{"compound": "RbKZnSi", "space_group": "Amm2", "method": "DFT-HSE06", "volume [Å^3/atom]": 33}
{"compound": "As2Ga5P3 (100)", "space_group": "Imm2, orthorhombic", "system": "d_slab = 7.8 Å", "method": "DFT-HSE06", "surface formation energy [J/m^2]": 0.8}
{"compound": "Br4CrLi", "system": "neutral V_{Cr} defect in a sheet, 36-site supercell", "method": "DFT-r2SCAN", "calculated max. energy gap near EF [eV]": 1.420, "calculated electronic gap between occupied and empty levels [eV]": 0.146}
{"compound": "MoReS2Se2", "space_group": "Pm, monoclinic", "method": "r2SCAN+D3(BJ)", "average spacing between adjacent layers [Å]": 6.372}